First-principles data

crystal & symmetry & method & self-consistent anisotropy constant K in r2SCAN [MJ/m³] & self-consistent anisotropy energy per magnetic atom in r2SCAN [meV] \\
\hline
Lu2Fe9Ga & P-6m2 & r²SCAN with spin-orbit coupling, self-consistent & -1.78 & -0.217 \\
MoMn$_{4}$OsZn$_{2}$C & Pmmm & r²SCAN with spin-orbit coupling, self-consistent & 5.25 & 0.895 \\
Fe$_{4}$CoB$_{2}$P & I4/mcm & r²SCAN with spin-orbit coupling, self-consistent & 0.27 & 0.026 \\
Y4Co19Ir & Amm2 & r²SCAN with spin-orbit coupling, self-consistent & 3.97 & 0.441 \\